Within B3LYP-D4/C-PCM, the aqueous cleavage of the Si-Ge bond of Si(OH)2-Ge on an edge of a ten-atom cage cut from silicon and capped with H, as on a (100) face, with Si elsewhere (a cluster model of SiGe) by HF (3 added explicit waters, c(etchant) = 1 mol/L, along the associative path) (remark: this method missed its lab check; ωB97M-V's barriers for Ge and SiGe are far above those from measured etch rates) is found to have an increase in Gibbs energy at 25 °C across the pair of points setting the barrier in ωB97M-V of 63.4 kJ mol⁻¹.
Within B3LYP-D4/C-PCM, the Ti(OH)3-NHTi(OH)3 + OH⁻ reaction in water (Ti–N cleavage, cluster model of an oxidized Ti nitride surface) (hydrolysis reaction, 3 additional explicit waters, etchant concentration 1 mol/L) (remark: this method missed its lab check; the metal has fewer neighbors than in many solids, so may react far more easily than its film; the metal may hold too few waters; ωB97M-V's barriers on metals are below measured ones; forms with a further bridge, which can be much lower, were left out) is found to have an increase in Gibbs energy at 25 °C across the pair of points setting the barrier in ωB97M-V of 10.9 kJ mol⁻¹.
Ti–O bond cleavage in Ti(OH)3-OTi(OH)3 (a cluster model of TiO2) by HF in aqueous solution (1 additional explicit water molecule(s), 1 M etchant, pathway starting with coordination of the new group to the metal) was studied in B3LYP-D4/C-PCM (remark: this method missed its lab check; the metal has fewer neighbors than in many solids, so may react far more easily than its film; the metal may hold too few waters; ωB97M-V's barriers on metals are below measured ones; forms with a further bridge, which can be much lower, were left out), where its increase in Gibbs energy at 25 °C across the pair of points setting the barrier in ωB97M-V equals 48.8 kJ mol⁻¹.
Within B3LYP-D4/C-PCM, the oxidation of the Si-Si bond in the SiF3-Si(SiH3)(GeH3)2 cluster (a model for SiGe) by the HO2⁻ anion in aqueous medium (1 M etchant, +3 explicit H2O, multi-step oxidation) (remark: this method missed its lab check) is found to have an increase in Gibbs energy at 25 °C across the pair of points setting the barrier in ωB97M-V of 23.2 kJ mol⁻¹.
Within B3LYP-D4/C-PCM, NH4⁺-assisted Si–N cleavage by aqueous HF2⁻ in the Si(CH3)2(NH2)-NHSiH3 model of SiCN (3 more waters included explicitly, 1 mol dm⁻³ etchant with its components already associated, proceeds associatively) (remark: this method missed its lab check; probably overstates the barrier, as another protonated group would leave first; ωB97M-V's Si-N barriers are far below those from measured etch rates) is found to have an increase in Gibbs energy at 25 °C across the pair of points setting the barrier in ωB97M-V of 29.4 kJ mol⁻¹.